crystal  symmetry  case  functional  remark  result
NaAsS2  Cc  P substituting for S (4-fold site), 1 in 16  HSE06 hybrid DFT  doubtful: it includes the strain energy of another functional's geometry  substitutional energy 1.7 eV
tetragonal FePd2Ni5  I4/mmm, tetragonal  (100) facet, 7.3 Å slab  HSE12s  -  magnetic moment per atom 1.0 μB per atom
monoclinic Ba2Cu4Zn5  C2/m, monoclinic  (001) facet, 12.4 Å slab  GAM  doubtful: it includes the strain energy of another functional's geometry  surface energy σ 0.5 J m-2
cubic CmPd3  Pm-3m, cubic  neutral palladium substituting for Cm, supercell of 32 atoms  AM05  doubtful  density of states N(E) averaged over approximately E_F ± 0.4 eV 0.764 states/eV per atom
monoclinic SrAlSiN3  P21, monoclinic  neutral aluminum-on-strontium antisite defect, supercell of 48 atoms  r2SCAN meta-GGA  -  average nearest-neighbor outward relaxation at the defect site 0.014 Å; maximum host-atom displacement 0.497 Å
Co5NiSe8  I-4m2  neutral O interstitial, 28-atom cell, from the pure elements  N12  doubtful: it includes the strain energy of another functional's geometry  E_f 0.1 eV
AcPtI  -  isolated sheet  HSE12  -  conduction band minimum below the vacuum level 4.0 eV
Sc3NiAl5  P-62m  (10-10) surface, 11.6 Å film  r2SCAN meta-GGA  -  average nearest-neighbour interatomic distance 2.614 Å; vertical distance between the film's topmost and bottommost nuclei 10.15 Å; smallest interatomic separation 2.533 Å
orthorhombic Ga6PAs5  Pmm2, orthorhombic  tin substituting for gallium (site 1 of 4), sublattice concentration 1/24  r2SCAN+rVV10  -  theoretical widest gap in the density of states around E_F 0.907 eV; theoretical HOMO-LUMO gap 0.000 eV
NaCd2InS4  Cm  -  vdW-DF-cx  -  cell volume per atom 26 Å^3/atom
CaNiIn2  -  (001) film, about 8 Å thick, with Al for the outermost In  r2SCAN meta-GGA  doubtful  density of states N(E) averaged over approximately E_F ± 0.2 eV 0.574 states/eV per atom
Hf2MoSi2  P4/mbm  (101) surface, 11.4 Å film  DFT (PBEsol)  -  surface energy σ 2.7 J m-2
Ca2Ni2GaC  Immm  -  r2SCAN meta-GGA  -  cell parameter a 3.995 Å; b-axis length 6.080 Å; c-axis length 8.789 Å; density ρ 4.344 g/cm³; average nearest-neighbour interatomic distance 2.140 Å; smallest interatomic separation 1.758 Å
HfTaSnS6  P3m1  Se substituting for S (site 3 of 6), 1 in 24  PET-MAD-S 1.6 (machine-learned potential)  doubtful: it includes the strain energy of another functional's geometry  substitutional energy 0.3 eV
tetragonal RbO8  P4/mmm, tetragonal  neutral oxygen self-interstitial, O-rich limit, 36-atom supercell  MACE-MPA-0 (machine-learned potential)  doubtful: it includes the strain energy of another functional's geometry  E_f 0.9 eV
rhombohedral LaAg2Zn  R-3m, rhombohedral  (11-20) facet, 11.4 Å slab  DFT (PBEsol)  -  density of states N(E) averaged over approximately E_F ± 0.2 eV 0.801 states/eV per atom
Zr3Rh2NiGa3  P-62m  (10-10) surface, 18.5 Å film  DFT-LDA  doubtful: it includes the strain energy of another functional's geometry  surface energy σ 2.4 J m-2
tetragonal Rb2N3I  P4/mbm, tetragonal  (100) facet, 12.4 Å slab  MS1  -  conduction band minimum below the vacuum level 0.9 eV
L10 VIr  -  zinc substituting for iridium, sublattice concentration 1/16  DFT-LDA  doubtful: it includes the strain energy of another functional's geometry  substitutional energy 0.7 eV
hexagonal CaCu2Ge  P63/mmc, hexagonal  (10-10) facet, 3.6 Å slab  HSE06 hybrid DFT  -  theoretical band gap 0.0 eV
Ta2TiSi2C5  P3m1  -  r2SCAN meta-GGA  -  density of states N(E) averaged over approximately E_F ± 0.4 eV 0.303 states/eV per atom
trigonal In2Al2P3As  P3m1, trigonal  neutral vacancy on the indium sublattice (site 2 of 2), supercell of 32 atoms  DFT-LDA  doubtful  net spin magnetisation per cell 0.941 μB
hexagonal CoCu2  P-6m2, hexagonal  -  HSE06 hybrid DFT  -  theoretical band gap 0.0 eV
trigonal MgCd2Zn3S6  P31m, trigonal  (10-10) facet, 17.6 Å slab  MGGAC  -  E_vac − E_VBM 6.7 eV
rhombohedral TiSn2S6  R-3, rhombohedral  isolated sheet, 2L  r2SCAN+D3(BJ)  doubtful: the cells may differ in a second way, such as a distortion that only some of them made, so their differences needn't come from the stated change  cleavage energy 0.3 J m-2
monoclinic HfTiS2Se2  Pm, monoclinic  isolated sheet, layer number N = 1  r2SCAN+rVV10  -  E_vac − E_VBM 5.9 eV
tetragonal Ba2RuRhGe2  P-4m2, tetragonal  -  DFT (PBEsol)  -  cell parameter a 4.291 Å; c-axis length 8.300 Å
orthorhombic ordered CoAs0.25Sb0.75  Pmm2, orthorhombic  -  PBEsol+DMFT  -  largest paramagnetic-state d-shell local moment at long times 0.162 μB; largest instantaneous d-shell moment m_inst 1.371 μB
orthorhombic gallium vanadate  Cmcm, orthorhombic  (110) facet, 9.2 Å slab  HSE06 hybrid DFT  -  surface energy σ 2.1 J m-2
tetragonal zinc phosphide  -  vanadium substituting for zinc (site 3 of 3), sublattice concentration 1/24  r2SCAN meta-GGA  -  cell parameter a 8.026 Å; c-axis length 11.35 Å; mean distance between the dopant and its 3 nearest neighbours 2.461 Å; relative change in volume per atom -0.019 %
tetragonal ScZr3Rh12  P4/mmm, tetragonal  neutral zirconium-on-rhodium antisite defect (site 4 of 5), 32-atom simulation cell, with respect to the elemental phases  PET-MAD-S 1.6 (machine-learned potential)  -  E_f -0.3 eV
tetragonal Ca4Au5In  P4/mmm, tetragonal  -  r2SCAN meta-GGA  -  E_form -0.7 eV per atom